Zn3Ru2Y2 (C2/m) | r²SCAN | elastic constant (C11): 131 GPa | elastic constant (C12): 68.9 GPa | elastic constant (C13): 89.3 GPa | elastic constant (C22): 165 GPa | elastic constant (C23): 81.6 GPa | elastic constant (C33): 135 GPa
PuNp2S6 (Immm) | r²SCAN | sizes of spin moments (with spin-orbit coupling, Np): 2.80 μB | sizes of spin moments (with spin-orbit coupling, Pu): 3.96 μB | net spin moment (with spin-orbit coupling): 9.61 μB per formula unit
RhPd3Si4 (Pm) | r²SCAN | nearest neighbours (Rh–Si): 2.39 Å | nearest neighbours (Pd–Si): 2.41 Å
Cs2OHBr (P21/m) | r2SCAN+rVV10 | electron mass (at 3° from the normal to the bc plane): 0.36 m_e | electron mass (along b): 0.40 m_e | electron mass (at 3° from c): 0.41 m_e
Al2Ni3La (P6/mmm) | r²SCAN | shear modulus: 61.3 GPa | Young's modulus: 157 GPa | Poisson ratio: 0.28 | density: 6.53 g/cm³ | hydrostatic bulk modulus: 120 GPa | universal anisotropy index: 0.07
PtS2 (P63mc) | r2SCAN+rVV10 | mean Bader basin volume (Pt): 15.8 Å³ | mean Bader basin volume (S): 21.0 Å³
Pd2IrSc4 (R-3m) | r²SCAN | interband ε2 (0.5 eV): 41 | interband ε2 (0.75 eV): 49 | interband ε2 (1 eV): 50 | interband ε2 (1.25 eV): 28 | interband ε2 (1.5 eV): 18 | interband ε2 (2 eV): 13
Al7Au3Pr (R-3c) | r²SCAN | unscreened plasma energy of free electrons: 3.61 eV | least unscreened plasma energy over polarisations: 2.33 eV | lowest plasmon: 15.01 eV | sunlight absorbed by an opaque piece: 42 % | daylight through a 10 nm film: 15 % | width of hyperbolic range: 0.00 eV
Ga5Cu6Sr3 (Immm) | r²SCAN | mean Bader basin volume (Sr): 19.2 Å³ | mean Bader basin volume (Cu): 16.3 Å³ | mean Bader basin volume (Ga): 22.2 Å³
PtTeS (C2/m) | HSE06 | computed band gap with spin-orbit coupling: 0.00 eV
SrGeO3 (P-1) | r²SCAN | mean Bader charge (Sr): 1.67 e | mean Bader charge (Ge): 2.42 e | mean Bader charge (O): -1.36 e
Au5AgSc6 (Cmmm) | r²SCAN | nearest neighbours (Sc–Au): 2.82 Å | nearest neighbours (Sc–Ag): 2.96 Å